Calculated properties

compound & symmetry & functional & formation energy [eV per atom] & experiment \\
\hline
EuVO3 & Pnma & GGA-PBE & -2.77 & - \\
NaNdVO4 & P-421m & r2SCAN+U & -2.90 & - \\
La3HgN (lanthanum mercury nitride) & No. 221 & r²SCAN & -0.91 & - \\
fergusonite LuNbO4 & C2/c & r2SCANh & -3.45 & - \\
Ba3SrTa2O9 (barium strontium tantalum oxide) & No. 164 & HSE & -3.08 & - \\
In2Te3 (indium telluride) & No. 9 & r2SCAN+rVV10 & -0.41 & In2Te3 (F-43m): formation enthalpy = -192 kJ/mol \\
BaAgSi & P-6m2 & r2SCAN+rVV10 & -0.33 & - \\
Sr2LuNbO6 (strontium lutetium niobium oxide) & No. 14 & HSE & -3.21 & - \\
Li2RhPb intermetallic & No. 166 & r²SCAN & -0.34 & - \\
I6PoRb2 & No. 87 & r2SCAN+rVV10 & -0.95 & - \\
BaY2MnS5 & I4/mcm & r²SCAN & -2.11 & - \\
CrFO & No. 14 & r2SCAN+U & -2.62 & - \\
nickelskutterudite (As3Ni) & - & r²SCAN & -0.19 & - \\
AsLa3Sb3Yb2 & No. 193 & r²SCAN & -1.37 & - \\
α-NaO2V & - & GGA-PBE & -2.06 & - \\
BPS4 & No. 23 & r2SCANh & -0.38 & - \\
KNaO & P4/nmm & r2SCAN+U & -1.31 & - \\
Co5H & P-3m1 & r²SCAN & 0.05 & - \\
H2Lu2SeTe & No. 156 & vdW-DF-cx & -1.24 & - \\
Co5Pd intermetallic & No. 129 & r²SCAN & 0.00 & - \\
TiFe4Si3 (titanium iron silicide) & No. 123 & r²SCAN & -0.41 & - \\
F2Li5O2Rb & No. 21 & GGA-PBE & -2.13 & - \\
NaBa2Lu5O10 & P21/c & HSE & -3.21 & - \\
SrAl2Se4 (strontium aluminum selenide) & No. 66 & r2SCAN+rVV10 & -1.47 & - \\
TmCoAl intermetallic & No. 63 & r²SCAN & -0.40 & - \\
F5SbTl2 & No. 8 & PBE0 & -2.12 & - \\
PbBiOSF & Pnma & r2SCAN+rVV10 & -1.42 & - \\
BeMnO2 (beryllium manganese oxide) & No. 115 & r2SCAN+U+rVV10 & -2.36 & - \\
K2HgI4 (potassium mercury iodide) & No. 4 & r2SCAN+rVV10 & -1.11 & K2HgI4 (phase not stated): formation enthalpy = -775 kJ/mol, or -1.147 eV/atom \\
AsNpTe & No. 11 & r²SCAN & -1.17 & - \\
Nb2Pb2C (niobium lead carbide) & No. 164 & r²SCAN & -0.25 & - \\
Nb4Te17I4 & C2/c & r2SCAN+rVV10 & -0.36 & - \\